- gas-phase dissociative ionization e⁻ + AsCl2(OtBu) → AsCl2 + OtBu⁺ (rearranged) + 2 e⁻: r2SCAN-D4//ωB97X-D3(BJ) (remark: not checked against measurements) minimum energy thermochemically required for the reaction at 0 K 8.87 eV
- dissociative ionization of gaseous SO(OH) by electron impact to give SO + OH⁺ + 2 e⁻: r2SCAN-D4//ωB97X-D3(BJ) (remark: not checked against measurements) minimum energy thermochemically required for the reaction at 0 K 15.81 eV
- electron-impact cracking of AlBr₃(CO) gas to AlBr₃⁺ + CO + 2e⁻: CCSD(T)//ωB97X-D3(BJ) (remark: not checked against measurements) minimum energy thermochemically required for the reaction at 0 K 10.99 eV
- the gas-phase dissociative electron attachment e⁻ + BH3 → BH2 + H⁻: ωB97M-V//ωB97X-D3(BJ) (remark: not checked against measurements) minimum energy thermochemically required for the reaction at 0 K 3.76 eV
- gas-phase dissociative ionization e⁻ + ZnEt(vinyl) → ZnEt⁺ + C2H3 + 2 e⁻: ωB97M-V//ωB97X-D3(BJ) (remark: not checked against measurements) minimum energy thermochemically required for the reaction at 0 K 10.39 eV
- e + TiHCl → Cl + TiH+ + 2e (dissociative ionization, gas phase): PBE0-D3(BJ)//ωB97X-D3(BJ) (remark: not checked against measurements) minimum energy thermochemically required for the reaction at 0 K 11.49 eV
- gas-phase ion-pair formation e⁻ + SiMeBr3 → SiMeBr2⁺ + Br⁻ + e⁻: r2SCAN-D4//ωB97X-D3(BJ) (remark: not checked against measurements) minimum energy thermochemically required for the reaction at 0 K 7.77 eV
- e + AlF₃(C₂H₄) → F + AlF₂(C₂H₄)+ + 2e (dissociative ionization, gas phase): r2SCAN-D4//ωB97X-D3(BJ) (remark: not checked against measurements) minimum energy thermochemically required for the reaction at 0 K 13.63 eV
- gas-phase dissociative electron attachment e⁻ + W(NtBu)(NMe2) → W(NtBu)⁻ + NMe2: PBE0-D3(BJ)//ωB97X-D3(BJ) (remark: not checked against measurements; a ground state's spin is unsure) minimum energy thermochemically required for the reaction at 0 K 2.96 eV
- the gas-phase dissociative ionization e⁻ + PFBr → PBr⁺ + F + 2 e⁻: CCSD(T)//ωB97X-D3(BJ) (remark: not checked against measurements) minimum energy thermochemically required for the reaction at 0 K 13.69 eV
- electron-impact cracking of InBr₃(C₂H₄) gas to InBr₃⁺ + C₂H₄ + 2e⁻: CCSD(T)//ωB97X-D3(BJ) (remark: not checked against measurements) minimum energy thermochemically required for the reaction at 0 K 10.76 eV
- the gas-phase dissociative ionization e⁻ + CuCp2 → CuCp⁺ + Cp + 2 e⁻: r2SCAN-D4//ωB97X-D3(BJ) (remark: not checked against measurements) minimum energy thermochemically required for the reaction at 0 K 9.79 eV
- the gas-phase dissociative electron attachment e⁻ + MoCl3(NCMe)2 → MoCl2(NCMe)2⁻ + Cl, NCMe: acetonitrile: ωB97M-V//ωB97X-D3(BJ) (remark: not checked against measurements; a ground state's spin is unsure) minimum energy thermochemically required for the reaction at 0 K 3.28 eV
- the gas-phase dissociative electron attachment e⁻ + CCl2I2 → CClI2 + Cl⁻: r2SCAN-D4//ωB97X-D3(BJ) (remark: not checked against measurements) minimum energy thermochemically required for the reaction at 0 K -0.93 eV
- dissociative ionization of gaseous Sb(CF₃)₃ by electron impact to give Sb(CF₃)₂ + CF₃⁺ + 2 e⁻: r2SCAN-D4//ωB97X-D3(BJ) (remark: not checked against measurements) minimum energy thermochemically required for the reaction at 0 K 11.29 eV
- the gas-phase ion-pair formation e⁻ + Si(CH2SiMe3)Cl3 → Si(CH2SiMe3)Cl2⁺ + Cl⁻ + e⁻: PBE0-D3(BJ)//ωB97X-D3(BJ) (remark: not checked against measurements) minimum energy thermochemically required for the reaction at 0 K 7.87 eV
- electron-induced heterolytic dissociation Ti(SiCl₃)Cl₃ → TiCl₃⁻ + SiCl₃⁺ in the gas phase: B2GP-PLYP-D3(BJ)//ωB97X-D3(BJ) (remark: not checked against measurements) minimum energy thermochemically required for the reaction at 0 K 7.83 eV
- dissociative ionization of gaseous YCl₂(NCO) into YCl(NCO) + Cl⁺ + 2 e⁻ by electron impact: CCSD(T)//ωB97X-D3(BJ) (remark: not checked against measurements) minimum energy thermochemically required for the reaction at 0 K 18.21 eV
- the gas-phase dissociative electron attachment e⁻ + Ni(CO)2(NCMe) → Ni(CO)2⁻ + MeCN, NCMe: acetonitrile: PBE0-D3(BJ)//ωB97X-D3(BJ) (remark: not checked against measurements; the double hybrid and the other functionals disagree) minimum energy thermochemically required for the reaction at 0 K 0.34 eV
- electron-induced heterolytic cleavage SnH₃(OH) → SnH₂(OH)⁺ + H⁻ in the gas phase: ωB97M-V//ωB97X-D3(BJ) (remark: not checked against measurements) minimum energy thermochemically required for the reaction at 0 K 9.83 eV
- dissociative attachment of a free electron to RuOI (gas phase, products RuO⁻ and I): PBE0-D3(BJ)//ωB97X-D3(BJ) (remark: not checked against measurements; a ground state's spin is unsure) minimum energy thermochemically required for the reaction at 0 K 1.37 eV
- dissociative attachment of a free electron to WCl₃Br₂ (gas phase, products WCl₂Br₂⁻ and Cl): r2SCAN-D4//ωB97X-D3(BJ) (remark: not checked against measurements) minimum energy thermochemically required for the reaction at 0 K 0.83 eV
- the gas-phase ion-pair formation e⁻ + SiMe(OEt)3 → SiMe(OEt)2⁺ + OEt⁻ + e⁻: B2GP-PLYP-D3(BJ)//ωB97X-D3(BJ) (remark: not checked against measurements) minimum energy thermochemically required for the reaction at 0 K 9.29 eV
- the gas-phase ion-pair formation e⁻ + Hthd → (CH3)3CC(O)CHC(OH)C(CH2)(CH3)2⁺ (rearranged) + H⁻ + e⁻, parent molecule: 2,2,6,6-tetramethyl-3,5-heptanedione (enol): r2SCAN-D4//ωB97X-D3(BJ) (remark: not checked against measurements) minimum energy thermochemically required for the reaction at 0 K 8.79 eV
- electron-impact ion-pair formation of Rh⁺ and F⁻ from gas-phase RhF: ωB97M-V//ωB97X-D3(BJ) (remark: not checked against measurements; an atom's spin-orbit lowering may be too small) minimum energy thermochemically required for the reaction at 0 K 8.01 eV
- the gas-phase dissociative ionization e⁻ + V(OMe)4 → V(OMe)3 + OCH3⁺ (rearranged) + 2 e⁻: B2GP-PLYP-D3(BJ)//ωB97X-D3(BJ) (remark: not checked against measurements) minimum energy thermochemically required for the reaction at 0 K 10.89 eV
- electron-induced fragmentation of a free In(OAc) molecule into a singly charged indium cation, neutral OAc and 2 outgoing electrons: CCSD(T)//ωB97X-D3(BJ) (remark: not checked against measurements) minimum energy thermochemically required for the reaction at 0 K 10.20 eV
- dissociative ionization of gaseous CoBr₃ into CoBr₂ + Br⁺ + 2 e⁻ by electron impact: B2GP-PLYP-D3(BJ)//ωB97X-D3(BJ) (remark: not checked against measurements) minimum energy thermochemically required for the reaction at 0 K 12.97 eV
- electron-impact cracking of CoI(CO)₃ gas to CoI(CO)₂⁺ + CO + 2e⁻: PBE0-D3(BJ)//ωB97X-D3(BJ) (remark: not checked against measurements; a ground state's spin is unsure) minimum energy thermochemically required for the reaction at 0 K 9.47 eV
- dissociative attachment of a free electron to TaO₂H (gas phase, products TaO₂⁻ and H): CCSD(T)//ωB97X-D3(BJ) (remark: not checked against measurements) minimum energy thermochemically required for the reaction at 0 K 0.61 eV
- the gas-phase dissociative electron attachment e⁻ + Ga(C5Me5)Me2 → Ga(C5Me5)Me⁻ (rearranged) + CH3: PBE0-D3(BJ)//ωB97X-D3(BJ) (remark: not checked against measurements) minimum energy thermochemically required for the reaction at 0 K 1.58 eV
- gas-phase dissociative electron attachment e⁻ + MoCp(OH)2 → Mo(OH)2 + Cp⁻: r2SCAN-D4//ωB97X-D3(BJ) (remark: not checked against measurements; a ground state's spin is unsure) minimum energy thermochemically required for the reaction at 0 K 1.63 eV